crystal	space group	case	method	result
V₃BN	No. 62	-	isotropic Eliashberg theory in r2SCAN	isotropic Eliashberg T_c (r2SCAN, SOC-corrected where applicable) 4.5 K
Y₃AlN	No. 221	-	isotropic Eliashberg theory in r2SCAN	isotropic Eliashberg T_c (r2SCAN, SOC-corrected where applicable) 0.0 K
Cd₄InO₅	No. 87	spin-orbit: if heavy	isotropic Eliashberg theory in r2SCAN	isotropic Eliashberg T_c (r2SCAN, SOC-corrected where applicable) 0.0 K
Sc₂ZrC₄	No. 123	spin-orbit: if heavy	isotropic Eliashberg theory in r2SCAN	isotropic Eliashberg T_c (r2SCAN, SOC-corrected where applicable) 0.9 K
Hf₄Zr₂Mo₂ON	No. 139	spin-orbit: if heavy	Eliashberg theory (on r2SCAN's linear response, with PBEsol's spin-orbit correction)	isotropic Eliashberg T_c (r2SCAN, SOC-corrected where applicable) 15.2 K; r2SCAN superconducting critical temperature from the anisotropic Eliashberg equations with any spin–orbit coupling (SOC) correction applied 16.0 K; λ 1.69; ω_log 10.1 meV; linear specific heat coefficient γ_el (r2SCAN, incl. any SOC correction) 59.49 mJ/(mol K²); London magnetic penetration depth of the defect-free crystal (r2SCAN plus any SOC correction) 72 nm
W7N	Amm2	spin-orbit: if heavy	Eliashberg theory (on r2SCAN's linear response, with PBEsol's spin-orbit correction)	isotropic Eliashberg T_c (r2SCAN, SOC-corrected where applicable) 2.2 K; T_c (aniso. Eliashberg) 3.2 K; λ 0.54; α²F-weighted log-average phonon energy from r2SCAN, including any correction for SOC 20.5 meV; linear specific heat coefficient γ_el (r2SCAN, incl. any SOC correction) 13.12 mJ/(mol K²); London magnetic penetration depth of the defect-free crystal (r2SCAN plus any SOC correction) 48 nm
Ti5Si3	I4/mcm	spin-orbit: if heavy	isotropic Eliashberg theory in r2SCAN	isotropic Eliashberg T_c (r2SCAN, SOC-corrected where applicable) 0.2 K
TaWB2	Pmc21	spin-orbit: if heavy	Eliashberg theory (on r2SCAN's linear response, with PBEsol's spin-orbit correction)	isotropic Eliashberg T_c (r2SCAN, SOC-corrected where applicable) 6.2 K; r2SCAN superconducting critical temperature from the anisotropic Eliashberg equations with any spin–orbit coupling (SOC) correction applied 6.4 K; λ 0.70; ω_log 23.1 meV; linear specific heat coefficient γ_el (r2SCAN, incl. any SOC correction) 5.96 mJ/(mol K²); London magnetic penetration depth of the defect-free crystal (r2SCAN plus any SOC correction) 47 nm
Ti4CN2	Cmmm	spin-orbit: if heavy	isotropic Eliashberg theory in r2SCAN	isotropic Eliashberg T_c (r2SCAN, SOC-corrected where applicable) 0.0 K
TaVIr₆	No. 225	spin-orbit: if heavy	Eliashberg theory (on r2SCAN's linear response, with PBEsol's spin-orbit correction)	isotropic Eliashberg T_c (r2SCAN, SOC-corrected where applicable) 0.0 K; r2SCAN superconducting critical temperature from the anisotropic Eliashberg equations with any spin–orbit coupling (SOC) correction applied 0.0 K; electron-phonon mass enhancement parameter λ at the r2SCAN level, after any spin-orbit coupling correction 0.28; α²F-weighted log-average phonon energy from r2SCAN, including any correction for SOC 17.9 meV; linear specific heat coefficient γ_el (r2SCAN, incl. any SOC correction) 9.54 mJ/(mol K²); λ⟨ω²⟩ 104 meV²
Li5Si3	R-3m	spin-orbit: if heavy	isotropic Eliashberg theory in r2SCAN	isotropic Eliashberg T_c (r2SCAN, SOC-corrected where applicable) 1.3 K
KLiC₁₂	No. 191	spin-orbit: if heavy	isotropic Eliashberg theory in r2SCAN	isotropic Eliashberg T_c (r2SCAN, SOC-corrected where applicable) 5.4 K
TiNb₄BeZn₂	No. 140	spin-orbit: if heavy	isotropic Eliashberg theory in r2SCAN	isotropic Eliashberg T_c (r2SCAN, SOC-corrected where applicable) 4.3 K
Li₃MgB₆C₆	No. 162	spin-orbit: if heavy	isotropic Eliashberg theory in r2SCAN	isotropic Eliashberg T_c (r2SCAN, SOC-corrected where applicable) 35.6 K
Al₃B₈	No. 191	spin-orbit: if heavy	isotropic Eliashberg theory in r2SCAN	isotropic Eliashberg T_c (r2SCAN, SOC-corrected where applicable) 3.3 K
BeAl₃	No. 221	spin-orbit: if heavy	isotropic Eliashberg theory in r2SCAN	isotropic Eliashberg T_c (r2SCAN, SOC-corrected where applicable) 5.0 K
WH₂	No. 186	spin-orbit: if heavy	Eliashberg theory (on r2SCAN's linear response, with PBEsol's spin-orbit correction)	isotropic Eliashberg T_c (r2SCAN, SOC-corrected where applicable) 2.0 K; r2SCAN superconducting critical temperature from the anisotropic Eliashberg equations with any spin–orbit coupling (SOC) correction applied 1.9 K; λ 0.53; ω_log 18.7 meV; linear specific heat coefficient γ_el (r2SCAN, incl. any SOC correction) 2.46 mJ/(mol K²); London magnetic penetration depth of the defect-free crystal (r2SCAN plus any SOC correction) 37 nm
Sc₂InSe₄	No. 63	-	isotropic Eliashberg theory in r2SCAN	isotropic Eliashberg T_c (r2SCAN, SOC-corrected where applicable) 0.0 K
Ca2Rh3In	P63/mmc	spin-orbit: if heavy	isotropic Eliashberg theory in r2SCAN	isotropic Eliashberg T_c (r2SCAN, SOC-corrected where applicable) 0.2 K
Sc₈CO₇	No. 225	spin-orbit: if heavy	isotropic Eliashberg theory in r2SCAN	isotropic Eliashberg T_c (r2SCAN, SOC-corrected where applicable) 5.8 K
Ti4NbC3N2	I4/mmm	-	isotropic Eliashberg theory in r2SCAN	isotropic Eliashberg T_c (r2SCAN, SOC-corrected where applicable) 7.9 K
Ba6Pt2TlBi	Amm2	spin-orbit: if heavy	Eliashberg theory (on r2SCAN's linear response, with PBEsol's spin-orbit correction)	isotropic Eliashberg T_c (r2SCAN, SOC-corrected where applicable) 0.0 K; r2SCAN superconducting critical temperature from the anisotropic Eliashberg equations with any spin–orbit coupling (SOC) correction applied 0.0 K; electron-phonon mass enhancement parameter λ at the r2SCAN level, after any spin-orbit coupling correction 0.26; α²F-weighted log-average phonon energy from r2SCAN, including any correction for SOC 5.9 meV; linear specific heat coefficient γ_el (r2SCAN, incl. any SOC correction) 14.76 mJ/(mol K²); λ⟨ω²⟩ 13 meV²
MnP-type nickel germanide	-	-	isotropic Eliashberg theory in r2SCAN	isotropic Eliashberg T_c (r2SCAN, SOC-corrected where applicable) 0.0 K
LiAl₃	No. 166	spin-orbit: if heavy	isotropic Eliashberg theory in r2SCAN	isotropic Eliashberg T_c (r2SCAN, SOC-corrected where applicable) 1.8 K
hexagonal close-packed aluminum	-	-	isotropic Eliashberg theory in r2SCAN	isotropic Eliashberg T_c (r2SCAN, SOC-corrected where applicable) 0.8 K
La₃Pd₄	No. 148	spin-orbit: if heavy	isotropic Eliashberg theory in r2SCAN	isotropic Eliashberg T_c (r2SCAN, SOC-corrected where applicable) 0.6 K
Sc₅GeS₄	No. 87	-	isotropic Eliashberg theory in r2SCAN	isotropic Eliashberg T_c (r2SCAN, SOC-corrected where applicable) 0.4 K
CoAl6Si2	P-62m	-	isotropic Eliashberg theory in r2SCAN	isotropic Eliashberg T_c (r2SCAN, SOC-corrected where applicable) 0.0 K
VWIr₆	No. 187	spin-orbit: if heavy	Eliashberg theory (on r2SCAN's linear response, with PBEsol's spin-orbit correction)	isotropic Eliashberg T_c (r2SCAN, SOC-corrected where applicable) 0.0 K; r2SCAN superconducting critical temperature from the anisotropic Eliashberg equations with any spin–orbit coupling (SOC) correction applied 0.0 K; electron-phonon mass enhancement parameter λ at the r2SCAN level, after any spin-orbit coupling correction 0.31; α²F-weighted log-average phonon energy from r2SCAN, including any correction for SOC 19.5 meV; linear specific heat coefficient γ_el (r2SCAN, incl. any SOC correction) 11.19 mJ/(mol K²); λ⟨ω²⟩ 133 meV²
Mo₆B₅	No. 38	spin-orbit: if heavy	isotropic Eliashberg theory in r2SCAN	isotropic Eliashberg T_c (r2SCAN, SOC-corrected where applicable) 8.6 K
Sc₂ZrBC₃	No. 123	spin-orbit: if heavy	isotropic Eliashberg theory in r2SCAN	isotropic Eliashberg T_c (r2SCAN, SOC-corrected where applicable) 0.0 K
Th₄GeSi	No. 97	spin-orbit: if heavy	Eliashberg theory (on r2SCAN's linear response, with PBEsol's spin-orbit correction)	isotropic Eliashberg T_c (r2SCAN, SOC-corrected where applicable) 0.0 K; r2SCAN superconducting critical temperature from the anisotropic Eliashberg equations with any spin–orbit coupling (SOC) correction applied 0.0 K; electron-phonon mass enhancement parameter λ at the r2SCAN level, after any spin-orbit coupling correction 0.36; α²F-weighted log-average phonon energy from r2SCAN, including any correction for SOC 10.5 meV; linear specific heat coefficient γ_el (r2SCAN, incl. any SOC correction) 12.15 mJ/(mol K²); λ⟨ω²⟩ 64 meV²